Calculated properties

With DFT-r2SCAN, we obtain for Bi$_{4}$Ru$_{6}$O$_{19}$ (R3, no. 146) (non-spin-polarized) a formation energy per atom of -1.13 eV/atom.